[DFT-HSE06] zirconium orthosilicate [I4_1/amd, #141], W interstitial defect (remark: a lower state may be missing; the carriers may be the host's own; a charge may not be stable; this method missed its lab check): lower end of the stable charge-state range = -4 e
[r2SCAN with HSE06 band edges] rhombohedral barium titanium oxide [R3m, #160], C substitutional on Ti (remark: a further charge may be stable): lower end of the stable charge-state range = 0.00 e
[DD-RSH-CAM] 2H-MoSe2 [P63/mmc], Hf on Mo's site: lower end of the stable charge-state range = -2 e
[DD-RSH-CAM] disilicon dinitride oxide [Cmc2_1, #36], C substitutional on N (remark: this method missed its lab check): lower end of the stable charge-state range = -1 e
[r2SCAN with HSE06 band edges] zinc-blende ZnSe, Si substitutional on Se (remark: a further charge may be stable): lower end of the stable charge-state range = -2 e
[DFT-HSE06] 2H-aluminium nitride, Hf substitutional on Al (remark: a lower state may be missing; a charge may not be stable; a further charge may be stable; this method missed its lab check): lower end of the stable charge-state range = -1 e
[DD-RSH-CAM] Si2CN4 [Aea2], interstitial As (remark: a lower state may be missing; a further charge may be stable; the carriers may be the host's own; a charge may not be stable; this method missed its lab check): lower end of the stable charge-state range = -3 e
[DD-RSH-CAM] normal spinel magnesium aluminum oxide, Cr substitutional on Al (remark: this method missed its lab check): lower end of the stable charge-state range = -1 e